Calculated properties

[hybrid DFT (HSE06)] regular Si-Si bond plus F near the Si4O5N2-on-Si(001) interface, 0.1 Å into the amorphous Si4O5N2 from interface 2 (remark: one site in one model; a lower state of another sort isn't counted; its depth differs with its charge; not checked against measurements): binding energy (positive if bound) relative to interstitial F 5.3 Å into the Si (Fermi level at mid-gap of Si) = 0.81 eV